| formula | system | functional | remark | result |
|---|---|---|---|---|
| amorphous In-Ga-Zn oxide (In:Ga:Zn = 4:2:3) | In atom (bonded to 4 O; to 5 O without the defect; 3.89 Å from the defect) at an O vacancy (charge +2; the missing O was bonded to 1 In, 1 Ga and 2 Zn; nearest metals Zn at 2.1 Å, In at 2.5 Å, Ga at 2.6 Å, Zn at 2.7 Å and Zn at 3.5 Å) | HSE06 on r2SCAN geometries | such values missed their lab check, which had only other elements; a learned potential made the glass; includes a lasting rearrangement of the glass | quadrupole coupling C_Q of ¹¹⁵In 275 MHz |
| In₂O₃ with an amorphous structure | In atom (bonded to 5 O; 2.33 Å from the defect) at an O vacancy holding one H (charge -1; as H on metal; the missing O was bonded to 3 In; nearest metals In at 1.4 Å, In at 1.9 Å, In at 2.3 Å, In at 3.1 Å and In at 3.8 Å) | LAK on r2SCAN geometries | such values missed their lab check, which had only other elements; a learned potential made the glass; metals trap two of the electrons, and in HSE06 such forms are almost never as stable as charge +1 | quadrupole coupling C_Q of ¹¹⁵In -227 MHz |
| monoclinic Hf₀.₅Zr₀.₅O₂ of space group P21/c doped with Y (3.12% of cation sites) and Sc (3.12% of cation sites), compensated by vacancies on 1.56% of O sites | stress-free, one quasi-random Hf15Zr15YScO63 cell | DFT (PBEsol) | not checked against measurements | mean optical permittivity 5.06 |
| layered hexagonal (held flat) GaN with Ca on 4.17% of the cation sites and Ti on 4.17% of the cation sites | stress-free, one quasi-random Ga44Ca2Ti2N48 cell | r2SCAN+rVV10 | - | volume per cation site 22.52 Å³; c/a ratio 1.398 |
| antipolar orthorhombic (Pbca) ZrO2 with Al on 12.5% of the cation sites, Ge on 6.25% of the cation sites and compensating vacancies on 3.12% of the O sites | stress-free, one quasi-random Zr26Al4Ge2O62 cell | r2SCAN+rVV10 | - | effective coordination number of Al 5.1; mean bond length of Al 1.904 Å; effective coordination number of Zr 6.5; mean bond length of Zr 2.136 Å; effective coordination number of Ge 4.3; mean bond length of Ge 1.804 Å |
| surface-hydroxylated m-ZrO₂(1̄11) (4.5 OH_br/nm²) | C atom (in C4H10O3P; bonded to 2 H and 2 C; one of 2 alike) of reacted BuPO3H2 (split into C4H10O3P (on Zr) and H (on O)), coverage 0.75 per nm² | HSE06 ΔSCF on r2SCAN+rVV10 geometries | its lab check passed, but had no case like this; other products may be lower | core-level C 1s binding energy (from the vacuum level of the adsorbate-free surface, calibrated to one measured line) 289.97 eV |
| Br/NiAl(110) with 13.0 Br atoms nm⁻² adsorbed on the originally clean surface | removal of one surface atom as AlBr3(g), 0.92 nm² cell | rev-vdW-DF2//r2SCAN+rVV10 | not checked against measurements; a rebuilt layer, which a real surface needn't reach; an upper bound | removal energy (at the easiest site found, with any ligands taken from the surface) 0.91 eV |
| P42/nmc Hf₀.₅Zr₀.₅O₂ containing 3.12% uncompensated V_O per O site | clamped to the polar phase's (111) plane at 0% biaxial strain, in its own lowest orientation, one quasi-random Hf16Zr16O62 cell | DFT (PBEsol) | not checked against measurements | theoretical band gap (counting any defect levels) 1.01 eV |
| fcc Rh Σ5(001) twist GB with S solute | substituting for Rh, 1.38 solute atoms per nm² | r2SCAN + Landauer transport | this method missed its lab check on pure metals' clean boundaries; may not be converged | specific resistance added to the clean boundary's 0.065 fΩ m²; specific resistance 0.463 fΩ m²; mean electron reflection probability 52.4 %; Landauer conductance per area 1.133 ×10¹⁵ S/m² |
| a C vacancy near the interface of SiO2 on 4H-SiC(11-20) | 2.2 Å into the 4H-SiC from interface 2, at a site bonded to 4 Si, Fermi level at the VBM of 4H-SiC, against graphite | HSE06 hybrid DFT | one site in one model; the defect moves or rebonds away from this site; a charge may be bound only by the small cell; not checked against measurements | formation energy (charge -1) 5.36 eV |
| gas-phase dissociation Zr(NEtMe)4 → Zr(NEtMe)3 + NEtMe | - | PBE0-D3(BJ)//ωB97X-D3(BJ) | not checked against measurements | bond dissociation energy at 0 K 3.67 eV |
| single gas-phase pair of neutral B and K atoms | lowest electronic state found, classical scattering by the repulsive part of the potential, by centre-of-mass energy | scalar-relativistic MP2 | not checked against measurements | momentum-transfer cross section (at 100 eV) 2.07 Å²; momentum-transfer cross section (at 300 eV) 1.04 Å²; momentum-transfer cross section (at 1000 eV) 0.403 Å²; momentum-transfer cross section (at 3000 eV) 0.150 Å² |